Calculated properties

Formula & Space group & experimental value & Method & Remark & Result \\
\hline
BaTa6O16 & Amm2 & - & r²SCAN & has imaginary modes & electronic part of the relative permittivity (εel) 5.04; refractive index 2.24; birefringence Δn 0.275; reflectance in the transparent region below the gap 0.147; electronic polarizability αe 41.3 Å³ per formula unit; largest ωLO among the polar modes 953 1/cm \\
orthorhombic chromium molybdate & Pbcn, No. 60 & - & HSE06 & - & electronic part of the relative permittivity (εel) 3.59; refractive index 1.89; birefringence Δn 0.042; reflectance in the transparent region below the gap 0.095; electronic polarizability αe 30.2 Å³ per formula unit \\
La2(CN2)3 & C2/m & - & r²SCAN & - & electronic part of the relative permittivity (εel) 4.20; ionic contribution to the dielectric constant 7.76; refractive index 2.05; birefringence Δn 0.661; reflectance in the transparent region below the gap 0.118; electronic polarizability αe 20.3 Å³ per formula unit \\
Ag3(AsF6)F2 & C222, No. 21 & - & r²SCAN and r²SCAN+rVV10 & has imaginary modes & electronic part of the relative permittivity (εel) 2.55; refractive index 1.60; birefringence Δn 0.043; reflectance in the transparent region below the gap 0.053; electronic polarizability αe 15.3 Å³ per formula unit; largest ωLO among the polar modes 732 1/cm \\
NiB4O7 & Cmcm & - & HSE06 & - & electronic part of the relative permittivity (εel) 3.17; refractive index 1.78; birefringence Δn 0.036; reflectance in the transparent region below the gap 0.079; electronic polarizability αe 8.96 Å³ per formula unit \\
SrCaZnAs2 & Cmc21, No. 36 & - & HSE06 & - & electronic part of the relative permittivity (εel) 8.75; refractive index 2.96; birefringence Δn 0.055; reflectance in the transparent region below the gap 0.245; electronic polarizability αe 21.2 Å³ per formula unit \\
Gd2V2O7 & C2, No. 5 & - & HSE06 & - & electronic part of the relative permittivity (εel) 4.34; refractive index 2.08; birefringence Δn 0.238; reflectance in the transparent region below the gap 0.124; electronic polarizability αe 20.6 Å³ per formula unit \\
BaZrSeS2 & P4/mmm, No. 123 & - & HSE06 & - & electronic part of the relative permittivity (εel) 8.39; refractive index 2.90; birefringence Δn 0.013; reflectance in the transparent region below the gap 0.237; electronic polarizability αe 22.4 Å³ per formula unit \\
K2CoS2 & Ibam & - & HSE06 & - & electronic part of the relative permittivity (εel) 3.77; refractive index 1.94; birefringence Δn 0.251; reflectance in the transparent region below the gap 0.103; electronic polarizability αe 14.4 Å³ per formula unit \\
zincblende aluminum antimonide & - & electronic permittivity 10.24 (cubic), refractive index 3.4 (zincblende, at 785 nm) & r²SCAN and r²SCAN+rVV10 & - & electronic part of the relative permittivity (εel) 10.2; ionic contribution to the dielectric constant 1.29; refractive index 3.19; birefringence Δn 0.000; reflectance in the transparent region below the gap 0.273; electronic polarizability αe 10.5 Å³ per formula unit \\
rubidium tetraiodozincate & P21/m, No. 11 & - & HSE06 & - & electronic part of the relative permittivity (εel) 3.19; refractive index 1.79; birefringence Δn 0.022; reflectance in the transparent region below the gap 0.080; electronic polarizability αe 29.7 Å³ per formula unit \\
Gd3ZnAlS7 & P63, No. 173 & - & r²SCAN and HSE06 & - & electronic part of the relative permittivity (εel) 6.06; ionic contribution to the dielectric constant 8.44; refractive index 2.46; birefringence Δn 0.054; reflectance in the transparent region below the gap 0.178; electronic polarizability αe 38.6 Å³ per formula unit \\
Ca2ZrMoO6 & P21/c, No. 14 & - & r²SCAN+U and HSE06 & - & electronic part of the relative permittivity (εel) 4.75; ionic contribution to the dielectric constant 21.4; refractive index 2.18; birefringence Δn 0.052; reflectance in the transparent region below the gap 0.138; electronic polarizability αe 16.5 Å³ per formula unit \\
tungsten pentafluoride & C2/c, No. 15 & - & r²SCAN+U+rVV10 and HSE06 & - & electronic part of the relative permittivity (εel) 2.46; ionic contribution to the dielectric constant 3.51; refractive index 1.57; birefringence Δn 0.084; reflectance in the transparent region below the gap 0.049; electronic polarizability αe 6.15 Å³ per formula unit \\
Cu2InGaSe4 & I-4 & - & r²SCAN & - & electronic part of the relative permittivity (εel) 10.6; ionic contribution to the dielectric constant 2.70; refractive index 3.25; birefringence Δn 0.014; reflectance in the transparent region below the gap 0.281; electronic polarizability αe 33.7 Å³ per formula unit \\
La3AsO3 & C2/m & - & r²SCAN & - & electronic part of the relative permittivity (εel) 6.97; ionic contribution to the dielectric constant 21.0; refractive index 2.64; birefringence Δn 0.421; reflectance in the transparent region below the gap 0.203; electronic polarizability αe 23.5 Å³ per formula unit \\
potassium tetraamidozincate & P-1, No. 2 & - & HSE06 & - & electronic part of the relative permittivity (εel) 2.53; refractive index 1.59; birefringence Δn 0.071; reflectance in the transparent region below the gap 0.052; electronic polarizability αe 13.6 Å³ per formula unit \\
Ag3P2O7 & Imma & - & HSE06 & - & electronic part of the relative permittivity (εel) 4.30; refractive index 2.07; birefringence Δn 0.198; reflectance in the transparent region below the gap 0.122; electronic polarizability αe 21.3 Å³ per formula unit \\
CaZn2P2 & P-3m1, No. 164 & - & r²SCAN & - & electronic part of the relative permittivity (εel) 9.65; ionic contribution to the dielectric constant 7.85; refractive index 3.11; birefringence Δn 0.067; reflectance in the transparent region below the gap 0.263; electronic polarizability αe 16.8 Å³ per formula unit \\
weberite-type La3TaO7 & - & - & r²SCAN & has imaginary modes & electronic part of the relative permittivity (εel) 4.42; ionic contribution to the dielectric constant 59.3; refractive index 2.10; birefringence Δn 0.015; reflectance in the transparent region below the gap 0.126; electronic polarizability αe 21.3 Å³ per formula unit \\
K2NaYF6 & Fm-3m & - & HSE06 & - & electronic part of the relative permittivity (εel) 1.92; refractive index 1.38; birefringence Δn 0.000; reflectance in the transparent region below the gap 0.026; electronic polarizability αe 9.29 Å³ per formula unit \\
BaSr(O2)2 & C2/m, No. 12 & - & r²SCAN & - & electronic part of the relative permittivity (εel) 3.27; ionic contribution to the dielectric constant 13.4; refractive index 1.81; birefringence Δn 0.093; reflectance in the transparent region below the gap 0.083; electronic polarizability αe 9.60 Å³ per formula unit \\
Ga2(SeO4)3 & R-3 & - & r²SCAN & - & electronic part of the relative permittivity (εel) 3.00; ionic contribution to the dielectric constant 4.42; refractive index 1.73; birefringence Δn 0.010; reflectance in the transparent region below the gap 0.072; electronic polarizability αe 22.1 Å³ per formula unit \\
indium(III) selenide & Cc, No. 9 & In2Se3 (phase not stated): electronic permittivity 9.53 & r²SCAN and r²SCAN+rVV10 & - & electronic part of the relative permittivity (εel) 7.01; ionic contribution to the dielectric constant 4.29; refractive index 2.65; birefringence Δn 0.067; reflectance in the transparent region below the gap 0.204; electronic polarizability αe 23.2 Å³ per formula unit \\